{"formula": "InP (indium phosphide)", "case": "(001) biaxial strain, ε = -1.5%", "xc": "RPBE", "energy relative to the unstrained cell [meV/atom]": 3.255, "mean in-plane stress, positive in tension [GPa]": -1.284}
{"formula": "Cs₂ZrF₄Br₂", "sg": "P4/mmm", "case": "uniaxial strain ∥ [001]: +2%", "xc": "SCAN", "remark": "doubtful: it includes the strain energy of another functional's geometry", "energy relative to the unstrained cell [meV/atom]": 3.410}
{"formula": "zinc-blende mercury telluride", "case": "under +1.5% shear between [110] and [001]", "xc": "DFT-PBE", "energy relative to the unstrained cell [meV/atom]": 0.449, "shear stress [GPa]": 0.263}
{"formula": "ordered HfSn₀.₅Ge₀.₅O₄", "sg": "Immm", "case": "at 7.5 GPa", "xc": "DFT-PBEsol", "remark": "without LO-TO splitting", "highest zone-center phonon frequency [cm⁻¹]": 819}
{"formula": "δ-tungsten mononitride", "sg": "P-6m2", "xc": "DFT-PBE", "remark": "doubtful: it includes the strain energy of another functional's geometry", "energy relative to the wurtzite structure [meV/atom]": -0.36}
{"formula": "Al2NP", "sg": "P3m1", "xc": "PET-MAD-S 1.6 (machine-learned potential)", "remark": "without LO-TO splitting", "highest zone-center phonon frequency [cm⁻¹]": 668}
{"formula": "TaW₃Ag", "sg": "Cm", "case": "+2% [001] uniaxial strain, lateral dimensions fixed", "xc": "r²SCAN+rVV10", "remark": "doubtful: the average over energy may be far from the value at the Fermi level itself, and can even change the other way", "density of states within about 0.2 eV of the Fermi level [states/eV per atom]": 0.631}
{"formula": "Zr₂NbN₃", "sg": "P-3m1", "case": "(0001) biaxial strain, ε = -1%", "xc": "DFT-PBEsol", "density of states within about 0.2 eV of the Fermi level [states/eV per atom]": 0.375, "energy relative to the unstrained cell [meV/atom]": 3.450, "mean in-plane stress, positive in tension [GPa]": -4.509}
{"formula": "ordered Sn₀.₁₂₅Si₀.₈₇₅", "sg": "P-43m", "case": "uniaxial strain ∥ [110]: +1.5%", "xc": "DFT-r2SCAN", "remark": "without LO-TO splitting", "highest zone-center phonon frequency [cm⁻¹]": 486}
{"formula": "ordered W₀.₅Mo₀.₅", "sg": "R-3m", "xc": "DFT-PBE", "volume [Å³ per atom]": 16.4}
{"formula": "defect chalcopyrite cadmium gallium telluride", "xc": "DFT (LDA)", "lattice constant a [Å]": 6.028, "lattice constant c [Å]": 11.71, "density [g/cm³]": 5.950, "mean distance to the nearest neighbour [Å]": 2.637, "expt.": "a = 6.093, c = 11.81 Å (thiogallate), density 5.63 g/cm³ (defect chalcopyrite, 298 K)"}
{"formula": "In4Ga2P3Sb3", "sg": "Cm", "case": "-1.6% biaxial strain in the (001) plane", "xc": "DFT-PBEsol", "energy relative to the unstrained cell [meV/atom]": 4.243, "mean in-plane stress, positive in tension [GPa]": -1.519}
{"formula": "InAlO₃", "sg": "P6₃/mmc", "case": "at 6 GPa", "xc": "PET-OMat-S+D3(BJ) (machine-learned potential)", "volume [Å³ per atom]": 10.7}
{"formula": "Ga2AlPAs2", "sg": "P3m1", "case": "+0.75% biaxial strain in the (11-20) plane", "xc": "AM05", "hole mass (harmonic mean over directions) [m_e]": 0.145}
{"formula": "BiSbSeTe₂", "case": "sheet", "xc": "rSCAN", "remark": "doubtful", "electron affinity [eV]": 4.48}
{"formula": "PdTaNbS₆", "sg": "Cm", "case": "uniaxial strain ∥ [010]: +2.25%", "xc": "PBE+D3(BJ)", "longest distance from Ta to its first shell of neighbours [Å]": 2.582, "mean transverse strain [%]": -0.449}